First-principles data

| compound | system | method | remark | result |
|---|---|---|---|---|
| polar-oriented Al₀.₂₅Ga₀.₇₅N with Si₃N₄ overlayers | interstitial H (charge +1; 4.7 Å into the amorphous Si3N4 from the interface at the N face (000-1) of Al0.25Ga0.75N; nearest its centre are H at 0.0 Å, N at 1.0 Å and N at 1.9 Å) in a stack | PBEsol on HSE06 geometries | atoms' shifts narrowly missed their lab check; one small model of the interface | defect-induced initial-state ΔEB(N 1s) for one atom at a distance of 2.5 Å from the defect center -0.19 eV; defect-induced Si 2p core-level binding energy shift (initial-state approximation, mean of 2 atoms at 2.6 Å from the defect centre) 0.70 eV; defect-induced initial-state ΔEB(N 1s) for one atom at a distance of 2.8 Å from the defect center 2.17 eV; defect-induced initial-state ΔEB(N 1s) for one atom at a distance of 3.2 Å from the defect center 0.40 eV; defect-induced initial-state ΔEB(Si 2p) for one atom at a distance of 3.2 Å from the defect center 0.41 eV; defect-induced initial-state ΔEB(N 1s) for one atom at a distance of 3.3 Å from the defect center 0.46 eV |
| Si₃N₄ capped with SiO₂ | regular Si atom (as a self-trapping site) (charge -2; 1.0 Å into the amorphous Si3N4 from the interface; nearest its centre are Si at 0.0 Å, O at 1.6 Å and O at 1.6 Å) in a stack | PBEsol on HSE06 geometries | atoms' shifts narrowly missed their lab check; one small model of the interface; a lower structure may be missing | defect-induced initial-state ΔEB(N 1s) for one atom at a distance of 3.6 Å from the defect center -0.85 eV; defect-induced initial-state ΔEB(N 1s) for one atom at a distance of 3.7 Å from the defect center -0.94 eV; defect-induced initial-state ΔEB(O 1s) for one atom at a distance of 3.7 Å from the defect center -0.98 eV |
| MIM capacitor with TiN(001) electrodes, amorphous HfO₂ and amorphous SiO₂ dielectrics and 1.7 added O per nm² | O on N's site (in the electrode's outer plane against the amorphous HfO2; nearest its centre are O at 0.0 Å, Ti at 2.1 Å and Ti at 2.2 Å) in a stack | PBEsol on r²SCAN geometries | atoms' shifts narrowly missed their lab check; one small model of the interface; the stack has a lower, rebuilt form | defect-induced N 1s core-level binding energy shift (initial-state approximation, mean of 4 atoms at 3.0 Å from the defect centre) 0.02 eV |
| monoclinic ZrO₂(010) sandwiched between TiN(001) electrodes with an excess of 5.5 O atoms/nm² | C on N's site (in the electrode's outer plane; nearest its centre are C at 0.0 Å, Ti at 2.1 Å and Ti at 2.1 Å) in a stack | PBEsol on r²SCAN geometries | atoms' shifts narrowly missed their lab check; one small model of the interface | defect-induced N 1s core-level binding energy shift (initial-state approximation, mean of 2 atoms at 2.9 Å from the defect centre) -0.04 eV; defect-induced N 1s core-level binding energy shift (initial-state approximation, mean of 4 atoms at 3.0 Å from the defect centre) -0.02 eV; defect-induced initial-state ΔEB(O 1s) for one atom at a distance of 3.1 Å from the defect center -0.08 eV; defect-induced initial-state ΔEB(N 1s) for one atom at a distance of 3.1 Å from the defect center -0.04 eV; defect-induced initial-state ΔEB(O 1s) for one atom at a distance of 3.2 Å from the defect center -0.08 eV |